DFT results

r2SCAN run on orthorhombic Al8Cu2IrRu (C222), Ga_Al defect (next to 11 Al, 2 Cu, 1 Ir and 1 Ru), 1 of 24 replaced finished: lattice constant a = 5.015 Å, lattice constant b = 8.424 Å, lattice constant c = 8.577 Å, mean distance from the doped site to its 15 nearest neighbours = 2.965 Å, change in volume per atom = 0.083 %
r2SCAN run on tetragonal CuPd2Ta (P4/mmm) finished: lattice constant a = 2.844 Å, lattice constant c = 7.263 Å, density = 12.93 g/cm³, mean distance to the nearest neighbour = 2.672 Å, shortest distance between two atoms = 2.633 Å
r2SCAN run on orthorhombic Al3Ga3PSb5 (Pmm2), Sn_Sb defect (site 4 of 5), 1 of 10 replaced finished: lattice constant a = 4.261 Å, lattice constant b = 4.231 Å, lattice constant c = 18.39 Å, mean distance from the doped site to its 4 nearest neighbours = 2.647 Å, change in volume per atom = 0.067 %
r2SCAN run on tetragonal PdPtCoV (I-4m2) (remark: doubtful) finished: lattice constant a = 3.802 Å, lattice constant c = 7.595 Å
r2SCAN run on D022 Pd3Ta finished: lattice constant a = 3.901 Å, lattice constant c = 8.014 Å [measured: a = 3.89 Å (TiAl3 type (DO22))]
PBEsol run on NaYIn2I6 (R3) finished: lattice constant a = 8.283 Å, lattice constant c = 20.74 Å
r2SCAN run on monoclinic Pd3Sr2 (C2/c) finished: lattice constant a = 5.592 Å, lattice constant b = 10.09 Å, lattice constant c = 8.299 Å
r2SCAN run on monoclinic NbTa2Sc3C6 (C2/m) finished: lattice constant a = 5.536 Å, lattice constant b = 9.588 Å, lattice constant c = 5.612 Å, density = 7.813 g/cm³, mean distance to the nearest neighbour = 2.246 Å, β of the conventional cell = 109.2 °
r2SCAN run on rhombohedral Ni3O8 (R-3) (remark: not the ground state) finished: lattice constant a = 6.612 Å, lattice constant c = 7.949 Å
r2SCAN run on hexagonal In3Rh2Sc3 (P-62m), Al_In defect, 1 of 9 replaced finished: lattice constant a = 7.413 Å, lattice constant c = 3.279 Å, mean distance from the doped site to its 12 nearest neighbours = 3.050 Å, change in volume per atom = -0.949 %
r2SCAN run on monoclinic Ga3In3N5As (Cm), C_N defect (site 4 of 5), 1 of 15 replaced finished: lattice constant a = 13.16 Å, lattice constant b = 3.405 Å, lattice constant c = 8.429 Å, mean distance from the doped site to its 4 nearest neighbours = 2.113 Å, change in volume per atom = -0.368 %
r2SCAN run on Mg2TiSn (P4/mmm), Pb substituting for Mg, 1 in 16 finished: lattice constant a = 4.254 Å, lattice constant c = 4.417 Å, mean distance from the doped site to its 12 nearest neighbours = 3.076 Å, change in volume per atom = 1.231 %